Relaxed structures from a DFT study of Si on S's site in free-standing monolayer GaS

They can include metastable forms and reference structures, such as a clean host or a free molecule. Learned potentials proposed many of the starting structures, and made any amorphous part.

A slab (Ga72S71Si, charge -1, net moment 1 μB), relaxed in HSE06:
144
Lattice="21.5908 0 0 -10.7954 18.6982 0 0 0 21" pbc="T T F"
S 7.195 2.075 8.143
S 10.796 2.074 8.129
S 14.397 2.075 8.143
S 8.993 5.192 8.128
S 12.598 5.192 8.128
S -3.595 8.309 8.143
S 3.595 8.31 8.143
S 7.194 8.309 8.128
S 10.796 8.31 8.121
S 14.397 8.309 8.128
S -5.394 11.429 8.129
S -1.797 11.424 8.143
S 1.797 11.424 8.143
S 5.394 11.429 8.129
S 8.996 11.43 8.128
S 12.595 11.43 8.128
S -7.196 14.547 8.143
S -3.6 14.546 8.143
S 0 14.543 8.14
S 3.6 14.546 8.143
S 7.196 14.547 8.143
S -1.802 17.659 8.143
S 1.802 17.659 8.143
S 3.585 2.077 8.192
S 18.006 2.077 8.193
S -1.791 5.183 8.193
S 1.792 5.183 8.192
S 5.388 5.188 8.154
S 16.203 5.188 8.154
S 0 8.296 8.175
S 10.796 14.555 8.154
S -9.002 17.672 8.193
S -5.41 17.666 8.175
S 5.41 17.667 8.175
S 9.002 17.672 8.193
S 0 2.078 8.363
Ga 7.194 0.003 9.218
Ga 10.796 0 9.203
Ga 14.397 0.003 9.218
Ga 5.391 3.107 9.228
Ga 8.996 3.114 9.196
Ga 12.596 3.114 9.196
Ga 16.201 3.107 9.228
Ga -3.587 6.231 9.228
Ga 3.587 6.231 9.228
Ga 7.191 6.229 9.198
Ga 10.796 6.232 9.188
Ga 14.4 6.229 9.198
Ga -5.395 9.35 9.196
Ga -1.8 9.345 9.218
Ga 1.8 9.345 9.218
Ga 5.395 9.35 9.196
Ga 8.995 9.35 9.188
Ga 12.596 9.35 9.188
Ga -7.195 12.467 9.196
Ga -3.599 12.465 9.203
Ga 0 12.465 9.207
Ga 3.599 12.465 9.203
Ga 7.195 12.467 9.196
Ga 10.796 12.473 9.198
Ga -8.992 15.593 9.228
Ga -5.401 15.583 9.218
Ga -1.8 15.582 9.207
Ga 1.8 15.582 9.207
Ga 5.402 15.583 9.218
Ga 8.992 15.593 9.228
Ga 3.583 0.009 9.267
Ga 18.008 0.009 9.267
Ga 0 6.215 9.267
Ga 1.837 3.138 9.383
Ga 19.755 3.138 9.384
Ga 10.796 18.655 9.383
Ga 10.796 6.234 11.648
Ga 8.997 9.349 11.648
Ga 12.594 9.349 11.648
Ga 3.593 0.004 11.734
Ga 7.205 0.001 11.679
Ga 10.796 0 11.665
Ga 14.386 0.001 11.679
Ga 17.998 0.003 11.734
Ga 5.425 3.108 11.687
Ga 9.007 3.115 11.656
Ga 12.584 3.115 11.656
Ga 16.166 3.108 11.687
Ga 0 6.226 11.734
Ga 7.198 6.234 11.658
Ga 14.393 6.234 11.658
Ga -3.605 6.261 11.687
Ga 3.606 6.261 11.687
Ga -5.402 9.359 11.656
Ga -1.804 9.355 11.679
Ga 1.804 9.355 11.679
Ga 5.402 9.359 11.656
Ga -7.19 12.457 11.656
Ga -3.598 12.466 11.665
Ga 0 12.468 11.668
Ga 3.598 12.466 11.665
Ga 7.19 12.456 11.656
Ga 10.796 12.464 11.658
Ga -8.975 15.562 11.687
Ga -5.395 15.575 11.679
Ga -1.797 15.581 11.668
Ga 1.797 15.581 11.668
Ga 5.395 15.575 11.679
Ga 8.976 15.562 11.687
Ga 1.833 3.136 11.867
Ga 19.758 3.136 11.868
Ga 10.795 18.66 11.868
S 7.242 2.078 12.743
S 10.796 2.077 12.728
S 14.349 2.078 12.743
S 5.417 5.205 12.735
S 9.004 5.197 12.718
S 12.587 5.197 12.718
S 16.175 5.205 12.735
S -3.621 8.349 12.743
S 0 8.343 12.749
S 3.621 8.349 12.743
S 7.204 8.316 12.718
S 10.796 8.31 12.714
S 14.387 8.316 12.718
S -5.397 11.427 12.728
S -1.8 11.439 12.736
S 1.8 11.439 12.735
S 5.398 11.427 12.728
S 8.995 11.418 12.718
S 12.596 11.418 12.718
S -7.175 14.504 12.743
S -3.588 14.537 12.735
S 0 14.543 12.734
S 3.588 14.537 12.736
S 7.175 14.504 12.743
S 10.796 14.521 12.735
S -5.37 17.643 12.749
S 5.37 17.643 12.749
S -1.789 17.654 12.735
S 1.789 17.654 12.735
S 3.712 2.07 12.813
S 17.879 2.07 12.813
S -1.849 5.296 12.813
S 1.849 5.296 12.813
S -8.932 17.565 12.813
S 8.933 17.565 12.813
Si 0.001 2.078 12.879

A slab (Ga72S71Si, charge -1, net moment 1 μB), relaxed in HSE06:
144
Lattice="21.5908 0 0 -10.7954 18.6982 0 0 0 21" pbc="T T F"
S 3.638 2.06 8.112
S 7.219 2.074 8.149
S 10.795 2.072 8.147
S 14.372 2.074 8.149
S 17.952 2.06 8.112
S -1.803 5.236 8.113
S 1.803 5.238 8.112
S 8.998 5.194 8.146
S 12.593 5.194 8.147
S -3.606 8.33 8.149
S 3.606 8.331 8.149
S 7.198 8.312 8.147
S 10.795 8.31 8.148
S 14.393 8.312 8.147
S -5.393 11.429 8.147
S 5.393 11.429 8.147
S 8.995 11.425 8.146
S 12.596 11.425 8.146
S -7.183 14.526 8.149
S 7.182 14.526 8.149
S -8.962 17.635 8.113
S 8.96 17.634 8.112
S 5.396 5.193 8.189
S 16.196 5.192 8.189
S 0 8.292 8.213
S -1.797 11.427 8.155
S 1.796 11.427 8.155
S -3.597 14.545 8.155
S 0 14.543 8.163
S 3.596 14.545 8.155
S 10.795 14.546 8.189
S -5.414 17.669 8.213
S -1.8 17.657 8.155
S 1.8 17.657 8.155
S 5.413 17.668 8.213
Ga 7.205 0.006 9.233
Ga 14.385 0.005 9.233
Ga 5.408 3.097 9.233
Ga 9.006 3.117 9.217
Ga 12.585 3.117 9.217
Ga 16.182 3.096 9.233
Ga 7.205 6.237 9.218
Ga 10.795 6.23 9.214
Ga 14.386 6.237 9.219
Ga -3.587 6.251 9.233
Ga 3.587 6.253 9.233
Ga -5.403 9.357 9.217
Ga -1.808 9.353 9.233
Ga 1.808 9.353 9.233
Ga 5.403 9.357 9.217
Ga 8.994 9.351 9.213
Ga 12.597 9.35 9.213
Ga -7.193 12.457 9.217
Ga -3.597 12.467 9.219
Ga 0 12.461 9.224
Ga 3.596 12.466 9.219
Ga 7.192 12.457 9.217
Ga 10.795 12.456 9.218
Ga -8.974 15.582 9.233
Ga -5.399 15.572 9.232
Ga -1.803 15.584 9.223
Ga 1.803 15.584 9.224
Ga 5.398 15.572 9.233
Ga 8.973 15.582 9.233
Ga 0 18.696 9.219
Ga 3.557 0.024 9.259
Ga 18.032 0.024 9.258
Ga 0 6.186 9.259
S 0 2.078 9.369
Ga 2.18 3.337 9.391
Ga 19.414 3.333 9.391
Ga 10.794 18.263 9.392
Si -0.001 2.078 11.647
Ga 3.565 0.02 11.743
Ga 7.211 0.006 11.689
Ga 14.379 0.006 11.689
Ga 18.026 0.02 11.742
Ga 5.417 3.103 11.696
Ga 9.01 3.118 11.676
Ga 12.58 3.118 11.676
Ga 16.173 3.102 11.696
Ga 0 6.193 11.743
Ga 7.209 6.24 11.677
Ga 10.795 6.231 11.673
Ga 14.382 6.239 11.677
Ga -3.596 6.257 11.696
Ga 3.596 6.257 11.696
Ga 8.994 9.35 11.673
Ga 12.596 9.35 11.673
Ga -5.406 9.361 11.676
Ga -1.812 9.359 11.689
Ga 1.812 9.358 11.689
Ga 5.406 9.361 11.676
Ga -7.191 12.452 11.676
Ga -3.597 12.467 11.683
Ga 0 12.462 11.683
Ga 3.596 12.467 11.683
Ga 7.191 12.452 11.676
Ga 10.795 12.452 11.677
Ga -8.974 15.572 11.695
Ga -5.396 15.566 11.689
Ga -1.802 15.583 11.682
Ga 1.802 15.583 11.683
Ga 5.395 15.566 11.689
Ga 8.974 15.572 11.695
Ga 0 18.696 11.683
Ga 2.049 3.261 11.821
Ga 19.54 3.261 11.821
Ga 10.795 18.41 11.822
S 10.795 2.073 12.749
S 5.412 5.202 12.73
S 9.003 5.196 12.745
S 12.588 5.196 12.745
S 16.179 5.202 12.73
S 0 8.323 12.732
S 7.202 8.315 12.745
S 10.795 8.31 12.737
S 14.389 8.315 12.745
S -5.394 11.429 12.749
S 5.394 11.429 12.749
S 8.995 11.42 12.745
S 12.596 11.42 12.745
S 0 14.543 12.743
S 10.795 14.527 12.729
S -5.386 17.653 12.731
S 5.386 17.653 12.731
S 7.24 2.078 12.763
S 14.35 2.078 12.762
S -3.621 8.348 12.762
S 3.621 8.348 12.763
S -1.799 11.436 12.755
S 1.798 11.436 12.755
S -7.175 14.505 12.762
S -3.59 14.539 12.755
S 3.589 14.539 12.755
S 7.175 14.505 12.762
S -1.792 17.654 12.755
S 1.791 17.654 12.755
S 3.717 2.057 12.888
S 17.873 2.056 12.888
S -1.841 5.307 12.888
S 1.841 5.308 12.888
S -8.919 17.567 12.888
S 8.918 17.567 12.887

A slab (Ga72S71Si, charge -2), relaxed in HSE06:
144
Lattice="21.5908 0 0 -10.7954 18.6982 0 0 0 21" pbc="T T F"
S 10.796 8.31 7.849
S 3.57 2.078 7.94
S 7.189 2.075 7.871
S 10.796 2.075 7.854
S 14.403 2.075 7.871
S 18.022 2.078 7.94
S -1.785 5.168 7.94
S 1.785 5.169 7.939
S 5.382 5.185 7.883
S 8.991 5.192 7.855
S 12.6 5.192 7.855
S 16.209 5.185 7.883
S -3.592 8.304 7.871
S 0 8.295 7.898
S 3.592 8.304 7.871
S 7.193 8.307 7.855
S 14.399 8.307 7.855
S -5.395 11.428 7.854
S -1.798 11.423 7.865
S 1.798 11.423 7.865
S 5.396 11.428 7.854
S 8.997 11.432 7.855
S 12.594 11.432 7.855
S -3.601 14.546 7.865
S 0 14.543 7.861
S 3.601 14.546 7.865
S -7.199 14.552 7.871
S 7.199 14.552 7.871
S 10.796 14.561 7.882
S -9.011 17.685 7.94
S -5.41 17.667 7.897
S -1.803 17.66 7.865
S 1.803 17.66 7.865
S 5.411 17.667 7.897
S 9.011 17.685 7.94
S 0 2.077 8.062
Ga 7.187 0.002 8.944
Ga 10.796 0 8.924
Ga 14.404 0.002 8.944
Ga 8.989 3.11 8.922
Ga 12.602 3.11 8.922
Ga 7.18 6.223 8.927
Ga 10.796 6.228 8.914
Ga 14.412 6.223 8.927
Ga -5.388 9.346 8.922
Ga -1.796 9.339 8.944
Ga 1.796 9.339 8.944
Ga 5.388 9.346 8.922
Ga 8.992 9.351 8.914
Ga 12.599 9.351 8.914
Ga -7.195 12.475 8.922
Ga -3.598 12.466 8.924
Ga 0 12.463 8.927
Ga 3.598 12.466 8.924
Ga 7.195 12.475 8.922
Ga 10.796 12.486 8.927
Ga -5.404 15.589 8.944
Ga -1.802 15.583 8.927
Ga 1.802 15.583 8.927
Ga 5.405 15.589 8.944
Ga 3.579 0.012 9.01
Ga 18.013 0.012 9.01
Ga 5.372 3.101 8.963
Ga 16.22 3.101 8.963
Ga -3.571 6.218 8.964
Ga 0 6.209 9.01
Ga 3.572 6.218 8.964
Ga -8.996 15.612 8.963
Ga 8.996 15.613 8.964
Ga 0 0.001 9.185
Ga -1.798 3.116 9.185
Ga 1.799 3.116 9.184
Ga 7.198 0.001 11.405
Ga 10.796 -0.002 11.385
Ga 14.393 0.001 11.405
Ga 5.387 3.096 11.42
Ga 8.998 3.11 11.381
Ga 12.593 3.11 11.381
Ga 16.205 3.096 11.421
Ga -3.575 6.233 11.421
Ga 3.575 6.233 11.421
Ga 7.184 6.225 11.386
Ga 10.796 6.23 11.374
Ga 14.408 6.225 11.386
Ga -1.8 9.35 11.406
Ga 1.801 9.35 11.406
Ga -5.393 9.354 11.381
Ga 5.393 9.354 11.382
Ga 8.994 9.35 11.374
Ga 12.597 9.35 11.374
Ga -7.19 12.467 11.381
Ga -3.597 12.466 11.386
Ga 0 12.466 11.388
Ga 3.597 12.466 11.386
Ga 7.191 12.467 11.381
Ga 10.796 12.481 11.386
Ga -8.984 15.602 11.421
Ga -5.398 15.581 11.405
Ga -1.799 15.582 11.388
Ga 1.799 15.582 11.388
Ga 5.398 15.581 11.405
Ga 8.984 15.602 11.421
Ga 3.586 0.007 11.478
Ga 18.005 0.007 11.478
Ga 0 6.219 11.479
Ga 0 0.195 11.691
Ga -1.63 3.02 11.69
Ga 1.63 3.02 11.689
S 10.796 2.076 12.448
S 9.002 5.196 12.44
S 12.59 5.195 12.44
S 7.201 8.314 12.441
S 10.796 8.31 12.436
S 14.39 8.314 12.441
S -5.396 11.428 12.448
S 5.397 11.428 12.448
S 8.995 11.421 12.44
S 12.596 11.421 12.44
S 3.689 2.063 12.54
S 7.235 2.077 12.466
S 14.356 2.077 12.466
S 17.902 2.062 12.54
S 5.408 5.2 12.464
S 16.183 5.2 12.464
S -1.831 5.281 12.541
S 1.831 5.281 12.542
S -3.616 8.344 12.466
S 3.617 8.344 12.467
S 0 8.354 12.482
S -1.8 11.441 12.456
S 1.8 11.441 12.456
S -7.177 14.511 12.466
S -3.587 14.536 12.456
S 0 14.543 12.451
S 3.587 14.536 12.456
S 7.177 14.511 12.466
S 10.796 14.531 12.464
S -8.937 17.588 12.54
S -5.36 17.638 12.481
S 5.36 17.638 12.482
S 8.937 17.588 12.541
S -1.787 17.653 12.456
S 1.787 17.653 12.456
Si 0.001 2.078 13.151

A slab (Ga72S71Si, charge +2), relaxed in rev-vdW-DF2:
144
Lattice="21.6599 0 0 -10.83 18.7581 0 0 0 21" pbc="T T F"
S 0.216 2.134 7.646
S 1.911 5.367 7.747
S -1.834 5.459 7.813
S 3.758 2.019 7.943
S 5.476 5.225 8.036
S -3.654 8.39 8.043
S 3.667 8.428 8.036
S 0.021 8.456 7.966
S 7.302 2.068 8.094
Ga -1.598 3.289 8.143
S 9.056 5.214 8.118
S 16.181 5.17 8.135
S 7.249 8.374 8.114
S 14.413 8.355 8.145
S -5.444 11.508 8.147
S -1.809 11.518 8.097
S 1.843 11.548 8.107
S 10.885 2.079 8.178
S 12.631 5.202 8.182
S 10.83 8.354 8.157
S 5.456 11.539 8.163
S 9.035 11.51 8.205
S 12.614 11.501 8.196
S -7.268 14.646 8.239
S -3.616 14.616 8.166
S 0.032 14.635 8.169
S 3.672 14.668 8.234
S -5.41 17.708 8.174
S -1.765 17.72 8.166
S 14.515 2.08 8.262
S 10.814 14.648 8.316
S 7.272 14.684 8.336
S -9.094 17.781 8.338
S 1.883 17.752 8.261
S 5.528 17.834 8.404
S 9.055 17.825 8.432
Ga 2.063 3.328 8.87
Ga 0.14 6.349 8.935
Ga 5.487 3.129 9.12
Ga 3.663 6.318 9.053
Ga 17.954 6.327 9.129
Ga -1.809 9.415 9.125
Ga 1.84 9.439 9.129
Ga 3.65 0.039 9.249
Ga 7.251 0.007 9.233
Ga 0.024 0.317 9.249
Ga 9.058 3.138 9.228
Ga 7.248 6.275 9.181
Ga 10.817 6.269 9.249
Ga 5.45 9.424 9.203
Ga 16.22 9.418 9.213
Ga -3.613 12.525 9.232
Ga 0.011 12.532 9.215
Ga 10.849 0.006 9.293
S 18.352 2.346 9.302
Ga 12.639 3.133 9.303
Ga 14.393 6.296 9.257
Ga 9.029 9.395 9.255
Ga 12.614 9.4 9.262
Ga 3.637 12.543 9.263
Ga 7.238 12.526 9.321
Ga 10.826 12.508 9.335
Ga 14.425 12.527 9.285
Ga -5.407 15.639 9.29
Ga -1.794 15.641 9.262
Ga 1.823 15.648 9.314
Ga 14.461 0.034 9.431
Ga -9.036 15.655 9.405
Ga 5.433 15.668 9.409
Ga 16.046 3.297 9.505
Ga 9.069 15.662 9.477
Ga 7.297 18.611 9.703
Si -0.036 1.652 11.305
Ga 1.895 3.112 11.31
Ga 0.022 6.18 11.381
Ga 19.568 2.835 11.525
Ga 3.58 6.219 11.524
Ga 5.428 3.118 11.585
Ga 17.976 6.239 11.583
Ga 7.207 6.251 11.641
Ga -1.81 9.345 11.583
Ga 1.789 9.335 11.588
Ga 3.624 0.005 11.719
Ga 7.223 -0.002 11.695
Ga 9.003 3.133 11.689
Ga 10.798 6.256 11.71
Ga 14.405 6.267 11.728
Ga 5.399 9.347 11.663
Ga 9.009 9.355 11.718
Ga 12.619 9.367 11.723
Ga 16.244 9.359 11.676
Ga -3.605 12.481 11.693
Ga -0.009 12.476 11.676
Ga 3.587 12.458 11.724
Ga 14.452 12.462 11.745
Ga -5.404 15.611 11.748
Ga -1.811 15.614 11.723
Ga 12.582 3.124 11.774
Ga 7.195 12.439 11.778
Ga 10.823 12.443 11.796
Ga 1.78 15.6 11.773
Ga -0.03 18.75 11.753
Ga 9.016 15.53 11.95
Ga 12.645 15.526 11.861
Ga 5.367 15.579 11.871
Ga 3.56 18.748 11.893
Ga 16.076 3.147 11.959
Ga 7.163 18.624 12.158
S -1.825 5.005 12.319
S 1.736 5.101 12.526
S 3.554 2.145 12.647
S -0.027 8.192 12.592
S 5.361 5.198 12.66
S -3.581 8.278 12.706
S 3.566 8.263 12.679
S -1.8 11.389 12.741
Ga 10.777 18.574 12.719
S 7.184 2.095 12.758
S 10.773 2.087 12.832
S 8.985 5.211 12.779
S 12.608 5.225 12.82
S 7.187 8.305 12.772
S 10.816 8.325 12.814
S 14.443 8.341 12.799
S -5.388 11.415 12.8
S 1.769 11.377 12.754
S 5.373 11.393 12.821
S -0.028 14.537 12.819
S -3.601 14.554 12.817
S -5.412 17.723 12.809
S -1.835 17.702 12.82
S 16.244 5.284 12.859
S 9.007 11.41 12.865
S 12.65 11.425 12.853
S -7.172 14.525 12.878
S 3.554 14.513 12.884
S 7.171 14.495 12.938
S 1.74 17.683 12.891
S 14.319 2.078 13.003
S 17.946 2.073 12.974
S 10.848 14.501 12.97
S -8.872 17.587 13.044
S 5.292 17.63 13.067
S 8.885 17.484 13.354

A slab (Ga72S71Si, charge +1, net moment 1 μB), relaxed in rev-vdW-DF2:
144
Lattice="21.6599 0 0 -10.83 18.7581 0 0 0 21" pbc="T T F"
S 3.681 2.063 8.075
S 1.821 5.286 8.092
S -8.972 17.664 8.078
S 8.966 17.663 8.093
S 7.258 2.08 8.153
S 10.842 2.081 8.174
S 14.433 2.079 8.184
S 18.019 2.054 8.206
S 5.422 5.214 8.19
S 9.036 5.211 8.161
S 12.641 5.208 8.177
S 16.253 5.205 8.217
S -1.796 5.251 8.205
S -3.61 8.345 8.182
S 0.001 8.33 8.222
S 7.226 8.34 8.159
S 10.836 8.334 8.166
S 14.445 8.333 8.177
S 3.623 8.373 8.157
S -5.407 11.455 8.175
S -1.802 11.46 8.184
S 1.802 11.469 8.178
S 5.412 11.466 8.166
S 9.025 11.457 8.161
S 12.64 11.454 8.163
S -7.198 14.558 8.155
S -3.603 14.587 8.173
S 0.001 14.589 8.18
S 3.604 14.59 8.18
S 7.195 14.561 8.16
S 10.829 14.582 8.192
S -5.419 17.718 8.202
S -1.798 17.711 8.172
S 1.81 17.714 8.185
S 5.421 17.718 8.225
S 0.047 2.056 9.226
Ga 5.469 3.106 9.247
Ga -8.981 15.594 9.249
Ga 3.591 0.011 9.256
Ga 7.237 0.002 9.265
Ga 14.426 -0.001 9.292
Ga 9.045 3.133 9.262
Ga 12.627 3.13 9.276
Ga 16.193 3.123 9.304
Ga 19.631 3.254 9.318
Ga 2.223 3.361 9.326
Ga -3.634 6.299 9.303
Ga 0.048 6.255 9.309
Ga 3.63 6.312 9.252
Ga 7.243 6.264 9.257
Ga 10.832 6.256 9.263
Ga 14.425 6.261 9.28
Ga -1.811 9.391 9.29
Ga 1.822 9.397 9.278
Ga 5.434 9.391 9.261
Ga 9.031 9.376 9.257
Ga 12.634 9.376 9.263
Ga 16.237 9.384 9.275
Ga -3.608 12.506 9.272
Ga 0.001 12.51 9.276
Ga 3.611 12.505 9.27
Ga 7.219 12.484 9.263
Ga 10.832 12.48 9.26
Ga 14.444 12.484 9.264
Ga -5.409 15.616 9.267
Ga -1.803 15.63 9.271
Ga 1.801 15.629 9.277
Ga 5.407 15.608 9.281
Ga 8.983 15.586 9.255
Ga 10.834 18.277 9.33
Ga 7.242 18.714 9.313
Ga 0 18.756 9.272
Si 0.015 2.077 11.498
Ga 3.576 0.02 11.736
Ga 7.23 0.007 11.723
Ga 14.418 -0.001 11.75
Ga 5.45 3.115 11.721
Ga 9.035 3.133 11.722
Ga 12.614 3.131 11.737
Ga 3.633 6.315 11.725
Ga 7.242 6.265 11.714
Ga 10.827 6.257 11.724
Ga 14.414 6.268 11.739
Ga -1.816 9.398 11.747
Ga 1.823 9.399 11.737
Ga 5.433 9.394 11.721
Ga 9.029 9.376 11.719
Ga 12.629 9.38 11.725
Ga 16.23 9.395 11.737
Ga -3.612 12.512 11.734
Ga -0.001 12.513 11.736
Ga 3.61 12.505 11.733
Ga 7.216 12.483 11.723
Ga 10.83 12.481 11.717
Ga 14.439 12.494 11.724
Ga -8.997 15.607 11.722
Ga -5.417 15.62 11.724
Ga -1.807 15.633 11.731
Ga 1.798 15.629 11.737
Ga 5.406 15.607 11.741
Ga 8.982 15.582 11.729
Ga -0.007 18.756 11.734
Ga 16.172 3.129 11.77
Ga 2.053 3.314 11.784
Ga 0.025 6.253 11.779
Ga 18.01 6.314 11.768
Ga 10.79 18.453 11.787
Ga 7.232 18.736 11.783
Ga 19.606 3.27 11.869
S 7.245 2.086 12.824
S 10.822 2.083 12.826
S 5.424 5.216 12.781
S 9.028 5.213 12.818
S 12.624 5.213 12.829
S 16.226 5.222 12.836
S 7.227 8.34 12.815
S 10.829 8.337 12.817
S 14.432 8.345 12.829
S 0.004 8.352 12.82
S 3.635 8.376 12.832
S -5.418 11.47 12.826
S -1.807 11.476 12.834
S 1.804 11.473 12.831
S 5.416 11.463 12.823
S 9.026 11.456 12.817
S 12.634 11.459 12.82
S 7.198 14.549 12.836
S -7.209 14.567 12.826
S -3.613 14.595 12.825
S -0.006 14.593 12.829
S 3.6 14.585 12.832
S 10.829 14.58 12.783
S -5.43 17.725 12.783
S -1.812 17.715 12.825
S 1.793 17.711 12.835
S 5.403 17.706 12.823
S 3.677 2.081 12.892
S 14.396 2.079 12.859
S 17.96 2.066 12.917
S -1.834 5.298 12.914
S 1.86 5.312 12.921
S -3.627 8.377 12.857
S 8.965 17.619 12.924
S -8.989 17.66 12.891

A slab (Ga72S71Si), relaxed in rev-vdW-DF2:
144
Lattice="21.6599 0 0 -10.83 18.7581 0 0 0 21" pbc="T T F"
S 3.651 2.063 8.086
S 7.243 2.079 8.129
S 10.832 2.08 8.131
S 14.42 2.079 8.13
S 18.011 2.063 8.09
S 9.028 5.211 8.125
S 12.635 5.21 8.127
S -1.806 5.255 8.089
S 1.808 5.257 8.087
S 7.222 8.338 8.125
S 10.831 8.337 8.126
S 14.44 8.337 8.127
S -3.616 8.358 8.13
S 3.617 8.359 8.128
S -5.411 11.464 8.131
S -1.802 11.465 8.139
S 1.802 11.465 8.138
S 5.412 11.466 8.13
S 9.025 11.462 8.126
S 12.636 11.462 8.126
S -7.204 14.572 8.129
S -3.607 14.591 8.139
S 0 14.59 8.139
S 3.607 14.592 8.138
S 7.205 14.573 8.129
S -8.986 17.691 8.088
S -1.804 17.713 8.138
S 1.806 17.713 8.138
S 8.986 17.691 8.087
S 5.409 5.207 8.171
S 16.253 5.206 8.174
S 0 8.32 8.191
S 10.83 14.597 8.172
S -5.429 17.724 8.191
S 5.43 17.725 8.192
Ga 7.232 0.003 9.24
Ga 10.831 -0.002 9.229
Ga 14.429 0.004 9.241
Ga 5.442 3.098 9.232
Ga 9.036 3.13 9.225
Ga 12.626 3.13 9.225
Ga 16.219 3.098 9.234
Ga -3.598 6.29 9.234
Ga 3.6 6.291 9.231
Ga 7.231 6.258 9.225
Ga 10.831 6.254 9.218
Ga 14.431 6.258 9.227
Ga -1.813 9.387 9.241
Ga 1.814 9.388 9.24
Ga 5.424 9.386 9.224
Ga 9.027 9.378 9.218
Ga 12.635 9.378 9.219
Ga 16.238 9.386 9.226
Ga -3.608 12.506 9.229
Ga 0.001 12.507 9.233
Ga 3.609 12.506 9.229
Ga 7.219 12.494 9.225
Ga 10.831 12.493 9.226
Ga 14.443 12.494 9.226
Ga -8.986 15.621 9.232
Ga -5.412 15.62 9.241
Ga -1.803 15.631 9.233
Ga 1.804 15.631 9.233
Ga 5.412 15.62 9.241
Ga 8.987 15.622 9.232
Ga 3.578 0.019 9.264
Ga 18.083 0.018 9.265
Ga 0.001 6.216 9.264
S 0.001 2.084 9.366
Ga 2.172 3.338 9.381
Ga 19.491 3.337 9.386
Ga 10.829 18.333 9.384
Ga 3.582 0.017 11.746
Ga 7.236 0.005 11.697
Ga 14.423 0.005 11.698
Ga 18.078 0.014 11.747
Si 0.003 2.084 11.661
Ga 5.452 3.105 11.704
Ga 9.04 3.13 11.683
Ga 12.62 3.129 11.684
Ga 16.208 3.104 11.706
Ga 0.001 6.221 11.747
Ga -3.609 6.296 11.705
Ga 3.61 6.297 11.703
Ga 7.234 6.26 11.681
Ga 10.83 6.255 11.679
Ga 14.426 6.26 11.683
Ga -1.818 9.391 11.698
Ga 1.818 9.391 11.697
Ga 5.426 9.391 11.682
Ga 9.027 9.378 11.679
Ga 12.633 9.378 11.68
Ga 16.234 9.39 11.684
Ga -3.608 12.506 11.691
Ga 0 12.508 11.692
Ga 3.608 12.506 11.69
Ga 7.215 12.49 11.683
Ga 10.83 12.489 11.682
Ga 14.444 12.49 11.684
Ga -8.988 15.609 11.704
Ga -5.412 15.615 11.698
Ga -1.803 15.63 11.692
Ga 1.802 15.63 11.692
Ga 5.41 15.614 11.698
Ga 8.986 15.609 11.704
Ga 0 18.756 11.691
Ga 2.05 3.268 11.835
Ga 19.615 3.264 11.841
Ga 10.83 18.477 11.838
S 7.265 2.084 12.795
S 10.829 2.083 12.78
S 14.394 2.084 12.797
S 5.424 5.216 12.753
S 9.031 5.213 12.776
S 12.628 5.213 12.777
S 16.237 5.216 12.755
S 0.001 8.348 12.766
S 7.226 8.341 12.776
S 10.83 8.337 12.771
S 14.434 8.341 12.777
S -3.632 8.376 12.797
S 3.633 8.377 12.795
S -5.414 11.463 12.781
S -1.804 11.472 12.788
S 1.804 11.472 12.788
S 5.414 11.463 12.78
S 9.024 11.455 12.777
S 12.635 11.456 12.777
S -7.197 14.55 12.797
S 7.196 14.549 12.796
S -3.602 14.586 12.788
S -0.001 14.589 12.784
S 3.601 14.586 12.788
S 10.829 14.578 12.754
S -5.406 17.711 12.766
S -1.799 17.71 12.788
S 1.798 17.71 12.788
S 5.405 17.71 12.767
S 3.73 2.069 12.913
S 17.931 2.067 12.914
S -1.85 5.323 12.913
S 1.853 5.323 12.912
S -8.951 17.62 12.912
S 8.951 17.618 12.913
